Simulation summary

formula	system	theory	remark	initial-state Ga 1s binding-energy shift (relative to its element's mean in the defect-free film) [eV]	initial-state Ga 1s binding-energy shift (relative to the same atom without the defect) [eV]
amorphous gallium-zinc oxide (5:1 Ga:Zn)	Ga atom (bonded to 4 O; 3.54 Å from the defect) at an O vacancy holding two H (charge 0; as two H on metals; the missing O was bonded to 3 Ga; nearest metals Ga at 1.7 Å, Ga at 1.9 Å, Ga at 2.3 Å, Ga at 3.3 Å and Ga at 3.4 Å)	r2SCAN	not checked against measurements; a learned potential made the glass; with the core hole its sign may differ	-0.10	-0.17